Ta8Hg (space group I4/mmm)
functional: HSE03
D(E) averaged from about 0.2 eV below to about 0.2 eV above EF: 0.656 states/eV per atom

TaNbRu (space group Fmmm)
functional: SevenNet-l3i5 (machine-learned potential)
shear modulus (VRH average): 15.96 GPa
aggregate Young's modulus Y (VRH): 46.48 GPa
νH: 0.456
speed of sound (longitudinal, polycrystalline): 4.121 km/s
aggregate shear-wave velocity VS: 1.167 km/s
Debye temperature ΘD from the average sound velocity: 152.0 K

MgTl2SiTe4 (space group I-42m), +3% uniaxial strain along [100], other dimensions held
functional: GLLB-SC
computed energy gap: 1.69 eV

cubic ZrN, -3% biaxial strain in the (111) plane
functional: r²SCAN+D3(BJ)
resistivity–mean free path product in the basal plane: 6.943 10⁻¹⁶ Ω m²
ρλ figure of merit for c-axis transport: 6.890 10⁻¹⁶ Ω m²
elastic strain energy: 31.58 meV/atom
average in-plane stress (tensile positive): -14.95 GPa

Ga2AlBP4 (space group P3m1), +1.5% biaxial strain in the (10-10) plane
functional: HSE06
remark: without LO-TO splitting
highest Γ-point phonon frequency: 692 cm-1

Cr2InB2 (space group Cmmm)
functional: PET-OMat-S (machine-learned potential)
E_form: -0.15 eV per atom

CsTaOBrF3 (space group P1)
functional: HSE06+D3(BJ)
remark: without LO-TO splitting
highest Γ-point phonon frequency: 641 cm-1

α-BeO, +4.5% shear strain between [1-100] and [11-20]
functional: r²SCAN+D3(BJ)-ATM
computed energy gap: 8.50 eV
observed: unstrained BeO (P63mc): band gap 10.4 eV